DFT results

compound	symmetry	case	method	remark	result
gaseous Cu(OH)(iPr-amd)	-	name: (N,N'-diisopropylacetamidinato)(hydroxo)copper	PBE0-D3(BJ)//ωB97X-D3(BJ)	not checked against measurements; the double hybrid and the other functionals disagree	EA_vert 0.82 eV; AEA (anion rearranges) 2.09 eV
Si	-	Fᵢ-Pt_{Si} complex, spin state with total moment 1 μB for defect charge 0 and 0 μB for defect charge -1, metastable form of the defect at charge 0	HSE06 + one-dimensional multiphonon theory	from an extrapolated curve; other routes probably dominate; such values missed their lab check badly, and real capture can be far faster	direct multiphonon hole capture cross-section at 150 K, charge state -1 4.2e-20 cm²; direct multiphonon hole capture cross-section at 450 K, charge state -1 6.8e-17 cm²; direct multiphonon rate coefficient for hole capture at T = 300 K into the defect with initial charge q = -1 7.4e-11 cm³/s; activation energy of the hole capture cross section near 300 K for charge state -1 0.18 eV
β-Si₃N₄(0001) termination carrying 6.0 NH₂ + 6.0 NH per nm²	-	Fe atom (in C4FeO4; bonded to 4 C, and to N of the surface) of the adsorbed product of the step Fe(CO)5 → Fe(CO)4* + CO, at a coverage of 0.67/nm²	HSE06 ΔSCF on r²SCAN+rVV10 geometries	not checked against measurements; the product may have lower forms; less sure, as electrons probably drifted into a level that the hole pulls down; less sure for a transition metal in a compound	Fe 2p3/2 core-level shift with respect to Fe bound to 5 C atoms in gaseous Fe(CO)₅ -2.95 eV
diffusion of the interstitial H along the coincidence interface of tetragonal MoSi2(110) with Ti-terminated TiN(111)	-	4:9 heterointerface supercell, azimuthal angle 0.1°, misfit strain of 0.9% and 0.6% accommodated in TiN	RPBE	the same calculation in r2SCAN missed its lab check; an idealized interface	ΔE_seg (reference: same defect in bulk MoSi₂, negative = segregation favored) -1.23 eV
H–H bond breaking (H₂* → 2 H*) on Mo(110) at an acac precoverage of 2.3 per nm²	-	1.75 nm² cell, acac: acetylacetonate	optB88-vdW//rev-vdW-DF2	not checked against measurements; the layer has a lower arrangement that the search missed	reaction energy for separately adsorbed reactants and products -0.80 eV
HfZrO₄	Pc	Hᵢ-Ta_{Hf} complex, spin state with total moment 1 μB for defect charge -1 and 0 μB for defect charge -2, metastable form of the defect at charge -1	DD-r²SCAN	a lower electronic state was found; such barriers missed their lab check, and real ones can be far lower	classical electron capture barrier at charge -1 from the configuration coordinate diagram 0.00 eV; activation barrier for capture of an electron at charge -1, Marcus model 0.00 eV
perovskite cell of 8 SrTiO₃ units with 4 of its strontium atoms replaced by calcium	-	SQS (one configuration), (111) film with in-plane parameters of SrRuO₃, SG P1, pseudocubic a ≤ b ≤ c	r²SCAN+rVV10	not checked against measurements; the perovskite cell's tilts and polarity may come from its cation order	largest deviation of α, β or γ from 90° 1.1 degrees
Al₃Sc	Pm3̄m	substitutional Ta solute on the Al site at a coherent (111) twin boundary, reflection twin boundary, value at this site minus that at its bulk site	RPBE on rescaled r²SCAN geometries (VASP)	not checked against measurements	site energy at 0.0 Å from the fault center with 8 Al and 4 Sc neighbors -0.019 eV; site energy at 2.3 Å from the fault center with 8 Al and 4 Sc neighbors -0.059 eV
GaP	-	Cl_{P}, 1 x 10^20 uncharged defects per cm³, chlorine relaxed away from the ideal site	HSE06 (partly with r²SCAN force constants) + T-matrix and Boltzmann transport	the same calculation in r2SCAN missed its lab check; rough, as an atom is too loosely held to be harmonic	average phonon-defect scattering rate at 0.5 THz due to the mass difference only 3.6e-05 ns⁻¹; average phonon-defect scattering rate at 1 THz due to the mass difference only 0.00062 ns⁻¹; average phonon-defect scattering rate at 1.5 THz due to the mass difference only 0.0037 ns⁻¹; average phonon-defect scattering rate at 2 THz due to the mass difference only 0.015 ns⁻¹; average phonon-defect scattering rate at 3 THz due to the mass difference only 0.16 ns⁻¹
pristine tungsten (110) substrate	-	surface W atom (bonded to 10 W, and to N of the adsorbate; 0.2 Å above the adsorbate-free surface's top heavy atom) beside intact adsorbed HfCp(NMe2)3, at a coverage of 0.88/nm²	PBEsol ΔSCF on r²SCAN+rVV10 geometries	its lab check passed, but had no case like this; partly dissociated, with a bond stretched by over 18%	W 4f7/2 core-level binding energy (CLBE, Fermi-level reference, aligned to one measured peak) 31.29 eV; binding energy offset of the tungsten 4f7/2 photoemission peak from the substrate's own peak -0.10 eV
Au	Fm-3m	Hf on Au's site at the 1/2⟨110⟩ edge dislocation, Burgers vector 1/2⟨110⟩, line along ⟨112⟩, glide plane (111), one defect per 10.0 Å of line	RPBE on PBEsol geometries	the same calculation in r2SCAN missed its lab check in other metals	E_b to the dislocation, positive if attractive 0.06 eV
NO occupying one Se site in an unsupported 1T-phase PtSe₂ monolayer	-	-	r²SCAN+rVV10	such values missed their lab check	(+1/0) level relative to the valence band maximum -0.08 eV; (+1/0) level's depth below the conduction band minimum 1.65 eV; position of the +1/0 defect transition level relative to E_vac -6.03 eV